First-principles data

PtHo2 [#62] by DFT-r2SCAN => shear modulus 26 GPa, Young's modulus 70 GPa
Ca2V2O7 [P-1] by DFT-r2SCAN => shear modulus 31 GPa, Young's modulus 80 GPa
Al2CuAgTe4 [#82] by DFT-r2SCAN => shear modulus 22 GPa, Young's modulus 57 GPa
Fe3Mn2Ge [#194] by DFT-r2SCAN => shear modulus 77 GPa, Young's modulus 191 GPa
WSn3O6 [#1] by DFT-r2SCAN => shear modulus 7 GPa, Young's modulus 16 GPa
La2SnSi2 [P4/mbm] by r2SCAN+rVV10 => shear modulus 31 GPa, Young's modulus 81 GPa
ordered Mg0.5Zn0.5Ga [#62] by DFT-r2SCAN => shear modulus 27 GPa, Young's modulus 72 GPa
Mn5Ge3 [#193] by DFT-r2SCAN => shear modulus 62 GPa, Young's modulus 155 GPa